formula; symmetry; functional; magnitude of e²qQ/h at the Pd site [MHz]; highest NQR transition frequency for Pd [MHz]; gallium electric field gradient (V_zz) [×10²¹ V/m²]; η of the EFG at Ga; magnitude of e²qQ/h at the Ga site [MHz]; highest NQR transition frequency for Ga [MHz]
tetragonal Ni2PdGa; P4/mmm, no. 123; r²SCAN; 112; 33.6; 0.63; 0.00; 2.61; 1.31